- amorphous InGaZnO4 (cooled at 3 K/ps), Ga atom (bonded to 4 O; 2.33 Å from the defect) at interstitial H (charge -1; as a hydroxyl; nearest metals Zn at 2.3 Å, Ga at 2.3 Å, In at 2.5 Å, Ga at 2.8 Å and In at 2.8 Å): HSE06 on r2SCAN geometries (remark: such values missed their lab check; a learned potential made the glass; it may ionize in a larger cell; metals trap two of the electrons, and in HSE06 such forms are almost never as stable as charge +1; the sign means little, as η is near 1) C_Q(⁷¹Ga) 11.9 MHz